{"compound": "dissociation of adsorbed RuO₄ into adsorbed RuO₃ and O on O-precovered Ru(0001) (5.9 O atoms per nm²)", "system": "1.02 nm² surface supercell", "method": "r2SCAN+rVV10//rev-vdW-DF2", "remark": "the same calculation in rev-vdW-DF2 missed its lab check on clean surfaces' barriers; a bond is so stretched that an adsorbate may be little more than its pieces; an adsorbed state may be short-lived; a ligand has nearly left the adsorbed molecule; no saddle was found on the path", "barrier along the proposed path, relative to the adsorbed reactant [eV]": 0.01}
{"compound": "conversion of adsorbed Ti(NH₃)F₃ to adsorbed Ti(NH₂)(HF)F₂ on the N/Ti-terminated TiN(100) surface", "method": "rev-vdW-DF2", "remark": "this method missed its lab check; no saddle, and the path may rise further", "barrier along the proposed path, relative to the adsorbed reactant [eV]": 1.54}